transition-state theory on r2SCAN+rVV10 run on β-Si3N4(0001) with Si-H and NH surface densities of 6.0 and 6.0 nm⁻², reaction Si-H* + HfCl4 → Si-Cl* + HfHCl3, in-plane cell area 1.50 nm², pressure of the gas 10 Pa (remark: not checked against measurements) finished: E_a,des of the gaseous product at 250 °C (Arrhenius) = 0.63 eV, log10 of the prefactor of desorption of the gaseous product in s⁻¹ at 250 °C = 17.5, 250 °C desorption rate constant of the gaseous product, as log10(k/s⁻¹) = 11.4